Computed values

Ir(111), with a quarter layer of O in fcc hollows (2×2), surface Ir atom (bonded to 9 Ir, and to P of the adsorbate; 1.1 Å below the adsorbate-free surface's top heavy atom) beside reacted PCl3 (split into Cl2P (on Ir and O) and Cl (on Ir)), coverage 0.98 per nm²
functional: r²SCAN ΔSCF on r²SCAN+rVV10 geometries
remark: its lab check passed, but had no case like this; other products may be lower
binding energy of the Ir 4f7/2 photoemission line (zero at the Fermi level, calibrated using one measured line): 60.71 eV
Ir 4f7/2 binding energy shift relative to the substrate peak: -0.10 eV
Ir 4f7/2 CLS in the initial-state approximation, relative to the substrate peak: -0.31 eV
final-state component of the Ir 4f7/2 CLS (referenced to the substrate line): 0.21 eV